{"formula": "Zr", "sg": "P6₃/mmc, No. 194", "case": "Irᵢ diffusion", "xc": "RPBE on r2SCAN geometries", "remark": "the same calculation in r2SCAN missed its lab check; a lower path may be missing", "maximum saddle-point energy along the path, referenced to the guest atom on a substitutional site [eV]": 1.17}